DFT results

rVV10 gives As incorporated on the Se sublattice (site 3 of 7) in W₂Nb₂Se₇Te (P1, no. 1) (1 of 14 replaced) an electronic DOS in a window of about ±0.4 eV centered on the Fermi energy of 0.558 states/eV per atom.
WC gives Fe substituting for Zn (site 2 of 2) in MgCd2Zn2O5 (Cm) (1 in 6) (remark: doubtful: the moment doesn't fit the electron count, so bands are partly filled on this k-mesh) a total magnetic moment per cell of 4.815 Bohr magnetons and a largest atomic spin magnetic moment of 3.899 Bohr magnetons.
r2SCAN meta-GGA predicts that A15 Cr₃Ge has an a-axis length of 4.539 angstrom, a mass density of 8.117 g/cm3, a nearest-neighbor distance averaged over all atoms of 2.337 angstrom and an average distance d_avg from Cr to the 14 nearest atoms of 2.638 angstrom. Measurements on it find a = 4.63 Å (A15) and a density of 7.68 g/cm³ (cubic).
DFT (PBEsol) predicts that GaTi₃N (P4/mbm, no. 127) has an electronic DOS in a window of about ±0.2 eV centered on the Fermi energy of 0.775 states/eV per atom.